[r2SCAN] N substituting for O near the a-HfO2/a-InGaZn4O7 interface, 5.5 Å deep in the a-HfO2 layer measured from interface 2, bonded to 4 Hf (remark: one site in one model; one charge is only metastable; includes a wider rearrangement of the stack; not converged with the cell's size; the same calculation in HSE06 missed its lab check): defect level (+5/+4) above E_V of a-InGaZn4O7 = 1.40 eV, defect level (+4/+3) above E_V of a-InGaZn4O7 = 1.46 eV, defect level (+4/-1) above E_V of a-InGaZn4O7 = 1.39 eV, defect level (+3/+2) above E_V of a-InGaZn4O7 = 1.46 eV, defect level (+2/+1) above E_V of a-InGaZn4O7 = 1.61 eV, defect level (+1/0) above E_V of a-InGaZn4O7 = 1.64 eV